Calculated properties

At the LAK + Boltzmann transport with a constant relaxation time level, hexagonal Zr$_{5}$Pt$_{3}$ in P6$_{3}$/mcm, #193 (r2SCAN-relaxed structure) (remark: the same calculation in r2SCAN missed its lab check on Hall coefficients for a constant mean free path; may not be converged; so anisotropic that a polycrystal's value can lie far from the mean) shows an ordinary weak-field Hall coefficient at 295 K (negative if electron-like) (field along a) of 0.830 ×10⁻¹⁰ m³/C, an ordinary weak-field Hall coefficient at 295 K (negative if electron-like) (field along c) of -1.53 ×10⁻¹⁰ m³/C and an ordinary weak-field Hall coefficient at 295 K (negative if electron-like) (averaged over directions) of 0.044 ×10⁻¹⁰ m³/C.

According to HSE06 + Boltzmann transport with a constant relaxation time, WAlB in Cmcm (r2SCAN structure, axes c < a < b) (remark: the same calculation in r2SCAN missed its lab check on Hall coefficients for a constant mean free path; a component's sign depends on the scattering that is assumed; so anisotropic that a polycrystal's value can lie far from the mean) has an ordinary weak-field Hall coefficient at 295 K (negative if electron-like) (field along a) of -13.0 ×10⁻¹⁰ m³/C, an ordinary weak-field Hall coefficient at 295 K (negative if electron-like) (field along b) of -1.79 ×10⁻¹⁰ m³/C, an ordinary weak-field Hall coefficient at 295 K (negative if electron-like) (field along c) of -6.69 ×10⁻¹⁰ m³/C and an ordinary weak-field Hall coefficient at 295 K (negative if electron-like) (averaged over directions) of -7.17 ×10⁻¹⁰ m³/C.

At the HSE06 on r²SCAN geometries level, a Ga atom (bonded to 4 O at 1.81 to 1.91 Å) (the highest in coupling of 3 such) in a-InGaZnO$_{4}$ at a low density of 4.75 g/cm³ (quenched structure 6, no defects) (remark: such values missed their lab check; a learned potential made the glass) shows a quadrupole coupling C_Q of ⁷¹Ga of 18.5 MHz.

According to HSE06, the Al$_{\mathrm{Zr}}$ defect in monoclinic ordered Hf$_{0.5}$Zr$_{0.5}$O$_{2}$ in Pc, #7 (polar orthorhombic phase, Hf and Zr in alternate (001) planes, charge 0, spin 1/2, about C1 symmetry, nucleus: Zr with 7 O at 2.03 to 2.31 Å, 4.79 Å from the atom with the most spin) (remark: a lower, rearranged state exists; the isotropic part is numerically unsure by about 3 MHz; the isotropic part lacks core polarization) has a principal ⁹¹Zr hyperfine value (smallest in size) of -1.58 MHz, a principal ⁹¹Zr hyperfine value (middle in size) of -1.63 MHz and a principal ⁹¹Zr hyperfine value (largest in size) of -3.50 MHz.

At the r²SCAN+rVV10 level, SiPh(OMe)3 adsorbed on W(110), with half a layer of O in threefold hollows (2×1) (undissociated, 0.59 molecules/nm²) (remark: not checked against measurements) shows an adsorption energy (negative if bound) of -1.59 eV.

At the HSE06 on r²SCAN+rVV10 geometries level, nonpolar layered hexagonal GaN in which the layers are held flat and scandium substitutes for 50% of all cations while occupying only alternate basal layers (σ = 0, Ga$_{24}$Sc$_{24}$N$_{48}$ supercell) (remark: this method missed its lab check) shows a theoretical band gap (counting any defect levels) of 1.61 eV.

At the r²SCAN+rVV10//rev-vdW-DF2 level, CH$_{3}$_ads on iridium (211) (remark: the same calculation in rev-vdW-DF2 missed its lab check) shows an adsorption energy (negative if bound) of -2.73 eV and a formation energy (against CH4(g) and H2(g)) of -0.39 eV.

At the HSE06 level, the Si$_{\mathrm{Hf}}$-Va$_{\mathrm{O}}$ complex in m-hafnia (charge -1, spin 1/2, on the O site with 3 Hf at a mean 2.08 Å, about C1 symmetry, nucleus: O with 1 Si at 1.74 Å and 2 Hf at 2.09 to 2.13 Å, 1.74 Å from the atom with the most spin) (remark: the sign means little, as η is near 1) shows a quadrupole coupling eQVzz/h of ¹⁷O of -2.62 MHz and a field-gradient asymmetry η of 0.92.

According to ωB97X-D3(BJ), gaseous ScF2⁺ (singlet, cation of: scandium difluoride) has a harmonic wavenumber (mode 1 of 3 in ascending order) of 174 cm-1, a harmonic wavenumber (mode 2 of 3 in ascending order) of 796 cm-1 and a harmonic wavenumber (mode 3 of 3 in ascending order) of 819 cm-1.

At the HSE06 on r²SCAN+rVV10 geometries level, indium-doped zinc blende Ga$_{0.75}$Sc$_{0.25}$N, 2.08 at.% on the cation sublattice (zero pressure, one Ga$_{35}$Sc$_{12}$InN$_{48}$ SQS) (remark: not checked against measurements) shows an energy relative to the wurtzite phase of 57.7 meV per formula unit.

At the transition-state theory on r²SCAN+rVV10 level, tricarbonyl(2,3-dimethylbutadiene)ruthenium adsorbed on OH-terminated a-WO$_{3}$ (4.1 OH/nm²) as a model for tungsten native oxide (1.46 nm² supercell, gas pressure 10 Pa) (remark: not checked against measurements; one patch of a glass that a learned potential made) shows a log10 of the equilibrium fractional coverage by the intact molecule, ignoring reactions (250 °C) of -7.1.

At the HSE06 on r²SCAN geometries level, an O vacancy (charge +1; the missing O was bonded to 2 In and 2 Zn; nearest metals Zn at 2.0 Å, In at 2.1 Å, In at 2.3 Å, Zn at 2.4 Å and In at 3.2 Å) in In-Ga-Zn oxide (amorphous, 1:1:2 metal atomic ratio) (remark: not checked against measurements; a learned potential made the glass; this form is never the stable one in HSE06) shows a standard deviation of the whole ESR pattern from In, Ga and H hyperfine splittings of 268.5 mT, a standard deviation of the whole ESR pattern from In, Ga and H hyperfine splittings (without the nucleus that adds most) of 54.2 mT and a participation ratio of the spin (as a share of a cell of about 160 atoms) of 0.066.

According to PBEsol, polar orthorhombic (Pca21) HfO2 with Si on 3.12% of the cation sites and uncompensated vacancies on 3.12% of the O sites (stress-free, one quasi-random Hf31SiO62 cell, uniform polarization reversal with the polar and spacer layers swapping roles) (remark: the same calculation in r2SCAN+rVV10 missed its lab check; real films switch at far lower fields) has an intrinsic coercive field from the path's steepest slope (forward) of 19.0 MV/cm and an intrinsic coercive field from the path's steepest slope (backward) of 10.4 MV/cm.

At the r²SCAN-D4//ωB97X-D3(BJ) level, the gas-phase ion-pair formation e⁻ + Ru(CO)4(OH2) → Ru(CO)3(OH2)⁻ (as loosely held pieces) + CO⁺ + e⁻ (remark: not checked against measurements) shows a thermochemical threshold energy at 0 K of 13.69 eV.

According to HSE06, Zn on B's site in BN in F-43m (with the pure elements as reservoirs) (remark: not checked against measurements) has a formation energy with Fermi level in mid gap of 5.86 eV, a most stable charge with Fermi level in mid gap of -1 e and a formation energy with Fermi level at valence band top (charge -1) of 8.75 eV.

According to HSE06 ΔSCF on r²SCAN+rVV10 geometries, a C atom (in a molecule with no bond to the surface; bonded to H, O and 2 C) of intact adsorbed iPrOH on a-SiO$_{2}$ with OH coverage of 4.1 nm⁻² (surface coverage 0.69 nm⁻²) (remark: not checked against measurements; one small patch, and a learned potential made the glass; the surface is metastable, as it has a lower form) has a core-level C 1s binding-energy shift (relative to C bonded to H, O and 2 C in gaseous iPrOH) of -0.19 eV.

According to r²SCAN+rVV10, a freestanding (110)-oriented ZrO$_{2}$ thin film 8 cation layers thick, cut from the ferroelectric orthorhombic Pca2_1 phase (ε$_{biaxial}$ = +1.5%, bare slab, polar axis ∥ [001]) (remark: not checked against measurements; the k-mesh can miss a band edge) has an electron affinity (from the bulk band edge, mean of both faces) of 1.78 eV.

At the B2GP-PLYP-D3(BJ)//ωB97X-D3(BJ) level, the gas-phase dissociation GaF3(NCMe) → GaF3 + MeCN (NCMe: acetonitrile) (remark: not checked against measurements) shows a bond dissociation energy at 0 K of 1.21 eV.

According to r²SCAN on r²SCAN+rVV10 geometries, a free-standing (110) film of 5 cation layers cut from zinc blende (F-43m) AlN (indexed with a = 4.4 Å, b = 4.4 Å, c = 4.4 Å, no adsorbates) (remark: not checked against measurements) has a surface energy (mean of both faces) of 2.56 J/m², an energy relative to the bulk wurtzite (P63mc) phase of 906.6 meV per cation, an energy of the crystal that it was cut from relative to the bulk wurtzite (P63mc) phase of 48.1 meV per cation and a magnitude of the difference between its faces' vacuum levels of 0.00 eV.

At the RPBE//rev-vdW-DF2 level, the reaction Mo(Cp)* + H* → Mo* + CpH* on Mo(321) (remark: the saddle is only one stage's, and another may be higher; DFT didn't follow the whole path) shows an activation barrier from the separately adsorbed reactants of 1.34 eV.

At the PBEsol ΔSCF on HSE06 geometries level, a Si atom (bonded to 3 O at 1.62 to 1.66 Å and 1 Si at 2.55 Å; 1.4 Å from the defect's centre; 5.1 Å into the amorphous SiO2 from the interface) at an O vacancy (charge 0; 3.8 Å into the amorphous SiO2 from the interface) in a stack of SiO$_{2}$/Si(111) stack (remark: atoms' shifts narrowly missed their lab check; one small model of the interface; the frozen core made Si's shifts 12% too large in test molecules) shows a core-level Si 2p binding-energy shift (relative to the same atom without the defect) of -0.68 eV, an initial-state part of the Si 2p shift (relative to the same atom without the defect) of 0.01 eV and a final-state (screening) part of the Si 2p shift (relative to the same atom without the defect) of -0.69 eV.

At the r2SCAN level, cobalt replacing aluminum at a Σ5 (310)[001] symmetrical tilt boundary in CsCl-structured NiAl (segregant areal density 3.86 nm^-2) shows a shortest Co-Al distance of 2.36 Å, a shortest Co-Ni distance of 2.42 Å, a shortest Co-Co distance of 2.86 Å, a Bader charge of the Co solute of -0.30 e, an expansion normal to the boundary, relative to the clean one of -0.09 Å and a magnetic moment of the Co solute of 1.79 μB.

At the r²SCAN with half a core hole level, an O atom (neighbours Zn at 1.96 Å (which has 4 O), Zn at 1.98 Å (4 O), Zn at 2.02 Å (4 O), Zn at 2.07 Å (5 O)) in In-Ga-Zn oxide (amorphous, 1:1:4 metal atomic ratio) (sample 4, generated by quenching, no defect introduced, smeared by 1 eV, energy axis anchored to the peak position measured for ZnO) (remark: such values missed their lab check; a learned potential made the glass) shows an onset of the O K-edge absorption (where the cross-section reaches 0.25 Mb) of 531.71 eV, a centroid of the O K-edge absorption (over 528 to 548 eV) of 538.72 eV, a peak energy of the O K-edge absorption (1st of 4 peaks) of 534.7 eV, a peak energy of the O K-edge absorption (2nd of 4 peaks) of 537.8 eV, a peak energy of the O K-edge absorption (3rd of 4 peaks) of 540.7 eV and a peak energy of the O K-edge absorption (4th of 4 peaks) of 543.8 eV.

According to ωB97M-V//ωB97X-D3(BJ), the CBrI + I⁻ channel of DEA to gaseous CBrI$_{2}$ (remark: not checked against measurements) has a thermochemical threshold energy at 0 K of -1.16 eV.